Calculated properties

formula; system; method; average dynamical charge of La, Born (transverse) [e]; average dynamical charge of Zr, Born (transverse) [e]; average dynamical charge of O, Born (transverse) [e]; average dynamical charge of H, Born (transverse) [e]
La,H-codoped polar orthorhombic ZrO2 (Pca2₁) with La on 3.12% of cation sites and H on 1.56% of anion sites; relaxed lattice parameters and positions (zero stress), one Zr31LaO63H SQS, no configurational averaging; r2SCAN+rVV10; 4.20; 5.36; -2.69; -0.95